DFT results

| crystal | space group | case | method | remark | result |
|---|---|---|---|---|---|
| AlRh2Ir | P4/mmm | in the unit cell of IrCo2Al | PBEsol | doubtful | density of states within about 0.2 eV of the Fermi energy 0.967 states/eV per atom |
| Al4PAs3 | R3m | - | r²SCAN | - | effective mass of electrons 0.32 mₑ |
| PdPtSi2 | Pmn21 | (001) biaxial strain, ε = -1.6% | PBEsol | - | density of states within about 0.2 eV of the Fermi energy 0.237 states/eV per atom |
| ZnCd2MgSe4 | I-4 | - | PET-OMAD-S+D3(BJ) (machine-learned potential) | - | V/N 25.2 Å³/atom |
| LuY3O6 | R3 | - | MACE-MPA-0 (machine-learned potential) | - | Voigt–Reuss–Hill shear modulus 64.22 GPa; Hill-averaged Young's modulus 167.1 GPa; C11 251.2 GPa; C12 126.9 GPa; C13 87.49 GPa; C33 183.5 GPa |
| WGeSi | Amm2 | uniaxial [010] strain of +1% | SevenNet-l3i5 (machine-learned potential) | - | strain-induced change in total energy 1.344 meV/atom; uniaxial stress (tension positive) 2.944 GPa |
| SiMo4Ge7 | Pm | +4.5% biaxial strain parallel to (001), zero out-of-plane strain | PET-OMAD-S (machine-learned potential) | - | strain-induced change in total energy 69.14 meV/atom; half-trace of the in-plane stress tensor (compression negative) 14.61 GPa |
| Sn2GeC | Cm | - | MS2 | - | density of states within about 0.2 eV of the Fermi energy 0.435 states/eV per atom; average electron speed at the Fermi level 6.302 10⁵ m/s |
| WPtCu2O6 | R-3 | - | PET-OMat-S (machine-learned potential) | - | frequency of the lowest Γ-point optical mode (negative values denote imaginary frequencies) 80.88 1/cm |
| CuSmLaO4 | I4mm | - | PBE | - | lattice parameter along the a axis 3.970 Å; lattice parameter c 12.33 Å; density 7.122 g/cm^3; mean nearest-neighbour distance 2.192 Å |
| PbSnSi6 | R3m | - | GFN1-xTB (tight binding) | - | frequency of the lowest Γ-point optical mode (negative values denote imaginary frequencies) 26.15 1/cm |
| MoWO6 | - | nanosheet, under an in-plane biaxial strain of +1.5% | r²SCAN | doubtful | ionization potential 9.18 eV |
| Mo3W2Ta | Pm | - | PET-MAD-S 1.6 (machine-learned potential) | - | Voigt–Reuss–Hill shear modulus 100.3 GPa; Hill-averaged Young's modulus 256.9 GPa |
| Nb3ZrO8 | Cmmm | +2.4% biaxial strain in the (010) plane | PBEsol | - | V/N 10.6 Å³/atom |
| HfZr2TaO8 | C222 | - | MACE-MPA-0 (machine-learned potential) | without LO-TO splitting | top zone-centre optical mode 609 1/cm |
| InSc6N7 | Immm | strained +4.5% in shear between [100] and [001] | PET-MAD-S 1.6 (machine-learned potential) | - | strain-induced change in total energy 9.347 meV/atom; tangential stress 5.891 GPa |